DFT results

| compound | functional | remark | (0/−) thermodynamic transition level above the valence band edge [eV] | (0/−) thermodynamic transition level below the conduction band edge [eV] | (0/-1) transition level referenced to vacuum [eV] | (−/2−) thermodynamic transition level above the valence band edge [eV] | (−/2−) thermodynamic transition level below the conduction band edge [eV] | (-1/-2) transition level referenced to vacuum [eV] |
|---|---|---|---|---|---|---|---|---|
| Pb on S's site in free-standing monolayer 2H-WS2 | r2SCAN+rVV10 + spin-orbit coupling | such values missed their lab check | 1.24 | 0.47 | -4.48 | 2.32 | -0.61 | -3.40 |